Simulation summary

At the MACE-MPA-0 (machine-learned potential) level, Bi2Cu3KRb2 (R-3m, No. 166) shows a lowest optical phonon frequency at Γ (imaginary shown as negative) of -68.87 1/cm.